DFT results

Formula; Space group; Functional; Result
C49 hafnium digermanide; -; r2SCAN meta-GGA; "rms vibrational amplitude of hafnium along a single axis at T = 298 K 0.064 Å; rms vibrational amplitude of germanium along a single axis at T = 298 K 0.073 Å"
MgBeS2; I-42d; r2SCAN meta-GGA; "rms vibrational amplitude of magnesium along a single axis at T = 298 K 0.101 Å; rms vibrational amplitude of beryllium along a single axis at T = 298 K 0.097 Å; rms vibrational amplitude of sulfur along a single axis at T = 298 K 0.088 Å"
Rb3BiO3; P213; r2SCAN meta-GGA; "rms vibrational amplitude of rubidium along a single axis at T = 298 K 0.151 Å; rms vibrational amplitude of bismuth along a single axis at T = 298 K 0.131 Å; rms vibrational amplitude of oxygen along a single axis at T = 298 K 0.158 Å"
Mg5Al7O16; P2/m; r2SCAN meta-GGA; "rms vibrational amplitude of magnesium along a single axis at T = 298 K 0.067 Å; rms vibrational amplitude of aluminum along a single axis at T = 298 K 0.062 Å; rms vibrational amplitude of oxygen along a single axis at T = 298 K 0.066 Å"
Ca4IrO6; R-3c; r2SCAN meta-GGA; "rms vibrational amplitude of calcium along a single axis at T = 298 K 0.082 Å; rms vibrational amplitude of iridium along a single axis at T = 298 K 0.058 Å; rms vibrational amplitude of oxygen along a single axis at T = 298 K 0.088 Å"
β-Ca2SiO4; P21/c; r2SCAN meta-GGA; "rms vibrational amplitude of calcium along a single axis at T = 298 K 0.083 Å; rms vibrational amplitude of silicon along a single axis at T = 298 K 0.065 Å; rms vibrational amplitude of oxygen along a single axis at T = 298 K 0.091 Å"
niobium(IV) oxide; I41/a; r2SCAN meta-GGA; "rms vibrational amplitude of niobium along a single axis at T = 298 K 0.057 Å; rms vibrational amplitude of oxygen along a single axis at T = 298 K 0.078 Å"
BaVO2(PO4); P21/c; r2SCAN meta-GGA; "rms vibrational amplitude of barium along a single axis at T = 298 K 0.099 Å; rms vibrational amplitude of vanadium along a single axis at T = 298 K 0.080 Å; rms vibrational amplitude of phosphorus along a single axis at T = 298 K 0.083 Å; rms vibrational amplitude of oxygen along a single axis at T = 298 K 0.107 Å"
CaMn2F6; P42/mnm; r²SCAN+U; "rms vibrational amplitude of calcium along a single axis at T = 298 K 0.102 Å; rms vibrational amplitude of manganese along a single axis at T = 298 K 0.095 Å; rms vibrational amplitude of fluorine along a single axis at T = 298 K 0.130 Å"
Ba5Bi3F; I4/mcm; r²SCAN+rVV10; "rms vibrational amplitude of barium along a single axis at T = 298 K 0.139 Å; rms vibrational amplitude of bismuth along a single axis at T = 298 K 0.121 Å; rms vibrational amplitude of fluorine along a single axis at T = 298 K 0.127 Å"
bismuth disulfide; C2/m; r²SCAN+rVV10; "rms vibrational amplitude of bismuth along a single axis at T = 298 K 0.121 Å; rms vibrational amplitude of sulfur along a single axis at T = 298 K 0.109 Å"
Au7P10I; P-31m; r2SCAN meta-GGA; "rms vibrational amplitude of gold along a single axis at T = 298 K 0.113 Å; rms vibrational amplitude of phosphorus along a single axis at T = 298 K 0.079 Å; rms vibrational amplitude of iodine along a single axis at T = 298 K 0.154 Å"
LaDy3S6; P21/m; r2SCAN meta-GGA; "rms vibrational amplitude of lanthanum along a single axis at T = 298 K 0.083 Å; rms vibrational amplitude of dysprosium along a single axis at T = 298 K 0.085 Å; rms vibrational amplitude of sulfur along a single axis at T = 298 K 0.088 Å"
IGZO; R3m; r2SCAN meta-GGA; "rms vibrational amplitude of zinc along a single axis at T = 298 K 0.079 Å; rms vibrational amplitude of indium along a single axis at T = 298 K 0.069 Å; rms vibrational amplitude of gallium along a single axis at T = 298 K 0.064 Å; rms vibrational amplitude of oxygen along a single axis at T = 298 K 0.075 Å"
Ba2Gd2Si4O13; C2/c; r2SCAN meta-GGA; "rms vibrational amplitude of barium along a single axis at T = 298 K 0.087 Å; rms vibrational amplitude of gadolinium along a single axis at T = 298 K 0.070 Å; rms vibrational amplitude of silicon along a single axis at T = 298 K 0.068 Å; rms vibrational amplitude of oxygen along a single axis at T = 298 K 0.089 Å"
KNa2Sb; Fm-3m; r²SCAN+rVV10; "rms vibrational amplitude of potassium along a single axis at T = 298 K 0.170 Å; rms vibrational amplitude of sodium along a single axis at T = 298 K 0.161 Å; rms vibrational amplitude of antimony along a single axis at T = 298 K 0.116 Å"
TlNdMo2O8; P4/nnc; r2SCAN meta-GGA; "rms vibrational amplitude of thallium along a single axis at T = 298 K 0.169 Å; rms vibrational amplitude of neodymium along a single axis at T = 298 K 0.080 Å; rms vibrational amplitude of molybdenum along a single axis at T = 298 K 0.084 Å; rms vibrational amplitude of oxygen along a single axis at T = 298 K 0.113 Å"
In6Se3S2; R-3m; r²SCAN+rVV10; "rms vibrational amplitude of indium along a single axis at T = 298 K 0.136 Å; rms vibrational amplitude of selenium along a single axis at T = 298 K 0.109 Å; rms vibrational amplitude of sulfur along a single axis at T = 298 K 0.127 Å"
MgCdZn2S4; I-42m; r2SCAN meta-GGA; "rms vibrational amplitude of magnesium along a single axis at T = 298 K 0.107 Å; rms vibrational amplitude of cadmium along a single axis at T = 298 K 0.116 Å; rms vibrational amplitude of zinc along a single axis at T = 298 K 0.109 Å; rms vibrational amplitude of sulfur along a single axis at T = 298 K 0.098 Å"
MgCdTe2; Pmn21; r²SCAN+rVV10; "rms vibrational amplitude of magnesium along a single axis at T = 298 K 0.153 Å; rms vibrational amplitude of cadmium along a single axis at T = 298 K 0.164 Å; rms vibrational amplitude of tellurium along a single axis at T = 298 K 0.142 Å"
NaY3SiS7; P63; r2SCAN meta-GGA; "rms vibrational amplitude of sodium along a single axis at T = 298 K 0.094 Å; rms vibrational amplitude of yttrium along a single axis at T = 298 K 0.090 Å; rms vibrational amplitude of silicon along a single axis at T = 298 K 0.080 Å; rms vibrational amplitude of sulfur along a single axis at T = 298 K 0.087 Å"
BiAl2S4; P4/nnc; r2SCAN meta-GGA; "rms vibrational amplitude of bismuth along a single axis at T = 298 K 0.110 Å; rms vibrational amplitude of aluminum along a single axis at T = 298 K 0.106 Å; rms vibrational amplitude of sulfur along a single axis at T = 298 K 0.109 Å"
KFe2Se3; Cmcm; r2SCAN meta-GGA; "rms vibrational amplitude of potassium along a single axis at T = 298 K 0.222 Å; rms vibrational amplitude of iron along a single axis at T = 298 K 0.131 Å; rms vibrational amplitude of selenium along a single axis at T = 298 K 0.157 Å"
Zn3CoFe8O16; P-4m2; r²SCAN+U; "rms vibrational amplitude of zinc along a single axis at T = 298 K 0.073 Å; rms vibrational amplitude of cobalt along a single axis at T = 298 K 0.069 Å; rms vibrational amplitude of iron along a single axis at T = 298 K 0.068 Å; rms vibrational amplitude of oxygen along a single axis at T = 298 K 0.071 Å"
Zn2GeSiN4; P21; r2SCAN meta-GGA; "rms vibrational amplitude of zinc along a single axis at T = 298 K 0.068 Å; rms vibrational amplitude of germanium along a single axis at T = 298 K 0.053 Å; rms vibrational amplitude of silicon along a single axis at T = 298 K 0.052 Å; rms vibrational amplitude of nitrogen along a single axis at T = 298 K 0.062 Å"
K2NiP2; Cmcm; r2SCAN meta-GGA; "rms vibrational amplitude of potassium along a single axis at T = 298 K 0.150 Å; rms vibrational amplitude of nickel along a single axis at T = 298 K 0.118 Å; rms vibrational amplitude of phosphorus along a single axis at T = 298 K 0.122 Å"
1T-PtSe2; P-3m1; r²SCAN+rVV10; "rms vibrational amplitude of platinum along a single axis at T = 298 K 0.073 Å; rms vibrational amplitude of selenium along a single axis at T = 298 K 0.080 Å"
K4La3NpSe8; R-3m; r²SCAN+rVV10; "rms vibrational amplitude of potassium along a single axis at T = 298 K 0.131 Å; rms vibrational amplitude of lanthanum along a single axis at T = 298 K 0.096 Å; rms vibrational amplitude of neptunium along a single axis at T = 298 K 0.095 Å; rms vibrational amplitude of selenium along a single axis at T = 298 K 0.103 Å"
SrHf4(PO4)6; R-3; r2SCAN meta-GGA; "rms vibrational amplitude of strontium along a single axis at T = 298 K 0.175 Å; rms vibrational amplitude of hafnium along a single axis at T = 298 K 0.068 Å; rms vibrational amplitude of phosphorus along a single axis at T = 298 K 0.074 Å; rms vibrational amplitude of oxygen along a single axis at T = 298 K 0.115 Å"
Ga7AlO12; P-1; r2SCAN meta-GGA; "rms vibrational amplitude of gallium along a single axis at T = 298 K 0.063 Å; rms vibrational amplitude of aluminum along a single axis at T = 298 K 0.062 Å; rms vibrational amplitude of oxygen along a single axis at T = 298 K 0.071 Å"
LaAgGeTe3; P21/m; r²SCAN+rVV10; "rms vibrational amplitude of silver along a single axis at T = 298 K 0.134 Å; rms vibrational amplitude of lanthanum along a single axis at T = 298 K 0.100 Å; rms vibrational amplitude of germanium along a single axis at T = 298 K 0.136 Å; rms vibrational amplitude of tellurium along a single axis at T = 298 K 0.106 Å"
catamarcaite (Cu6GeWS8); -; r2SCAN meta-GGA; "rms vibrational amplitude of copper along a single axis at T = 298 K 0.115 Å; rms vibrational amplitude of germanium along a single axis at T = 298 K 0.084 Å; rms vibrational amplitude of tungsten along a single axis at T = 298 K 0.081 Å; rms vibrational amplitude of sulfur along a single axis at T = 298 K 0.094 Å"